First-principles data

Calculations on the (110) surface of Mo8Ru (I4/mmm) (13.2 Å film) with WC (remark: doubtful: it includes the strain energy of another functional's geometry) yield a surface energy γ of 3.14 J m⁻².

With r2SCAN+SOC, we obtain for the rhombohedral RbBiF6 (11-20) surface (#148) (7.8 Å thick) a CBM depth below vacuum of 6.16 eV.